{"compound": "C2 N2 Nb3 Ti1", "space_group": "Pmm2", "method": "r2SCAN meta-GGA", "formation energy [eV per atom]": -1.08}
{"compound": "Al2 Se5", "space_group": "C2/m", "system": "-3% strain applied along the [010] axis", "method": "HSE06+D3(BJ)", "remark": "without LO-TO splitting", "highest zone-center phonon frequency [cm⁻¹]": 476}
{"compound": "Hf2 N2 V1 Zr1", "space_group": "Pm", "method": "HSE06 hybrid DFT", "density of states within about 0.2 eV of the Fermi level [states/eV per atom]": 0.322}
{"compound": "Au3 Rh1 Ta4", "space_group": "I4/mmm", "method": "PBEsol+DMFT", "largest lasting moment of a d shell in the paramagnet [μB]": 0.077, "largest instantaneous moment of a d shell [μB]": 1.229, "mass enhancement of the quasiparticles": 1.016}
{"compound": "PbGeCl2I2", "space_group": "P-1", "method": "rVV10", "shear modulus (Hill average) [GPa]": 4.55, "Young's modulus (Hill average) [GPa]": 12.47, "Poisson's ratio (Hill average)": 0.369, "longitudinal speed of sound in a polycrystal [km/s]": 2.116, "transverse speed of sound in a polycrystal [km/s]": 0.964}
{"compound": "Br1 Ca3 Cl5", "space_group": "Amm2", "method": "PET-OMat-S (machine-learned potential)", "remark": "without LO-TO splitting", "highest zone-center phonon frequency [cm⁻¹]": 223}
{"compound": "Ca2 Cu1 In1 P2", "space_group": "P-6m2", "system": "at the lattice parameters of Ca2AuCuP2", "method": "DFT (PBEsol)", "lowest optical phonon at the zone centre (negative if imaginary) [cm⁻¹]": -148.5}
{"compound": "cubic perovskite caesium magnesium chloride", "space_group": "Pm-3m", "method": "r2SCAN meta-GGA", "lowest optical phonon at the zone centre (negative if imaginary) [cm⁻¹]": 85.15, "mean lattice thermal conductivity at 300 K [W/(m K)]": 1.763, "mean lattice thermal conductivity at 300 K with a single isotope of each element [W/(m K)]": 1.789}